crystal & space group & system & method & remark & net moment [μB/atom] \\
\hline
MgCoIrSn & F-43m, No. 216 & ε$_{biax}$ = -3% in the (110) plane & revTPSS & - & 0.11 \\
AgCrTeF$_2$ & P4/mmm, No. 123 & spin spiral, turn angle 120° & DFT-HSE06 & - & 0.00 \\
K2NiF4-type La$_2$NiO$_4$ & - & +1.8% shear, axes [100] and [001] & DFT-r2SCAN & not the ground state & 0.28 \\
Mn$_8$Cr & I4/mmm, No. 139 & - & DFT (LDA) & - & 0.28 \\
VFeCoGa & P4/nmm, No. 129 & - & DFT-r2SCAN & doubtful: the cells may be in different spin or electronic states, so their differences needn't come from the stated change & 0.46 \\
MnInF$_6$ & R-3m, No. 166 & - & optB88-vdW & - & 0.29 \\
Pd$_2$Co$_3$Pt$_2$Ni & I-4m2, No. 119 & lattice parameters set to Fe$_2$Co$_3$Pt$_2$Ni values & HSE12 & - & 1.14 \\
FeCo$_3$Al$_2$ & P4/mmm, No. 123 & +0.5% [001] uniaxial strain & DFT-PBEsol & - & 0.85 \\
Na$_2$ScCrO$_4$ & P2/m, No. 10 & - & r2SCAN+rVV10 & - & 0.38 \\
Sc$_2$Ni$_9$Ga & P4/mmm, No. 123 & ε$_{biax}$ = +1.2% in the (001) plane & DFT-HSE06 & doubtful: the cell isn't fully relaxed & 0.26 \\
Cu$_2$MnCl$_4$ & I-4, No. 82 & - & PBEsol+SOC & - & 0.71 \\
Fe$_4$Ir & I4/m, No. 87 & - & r2SCAN-L & - & 2.18 \\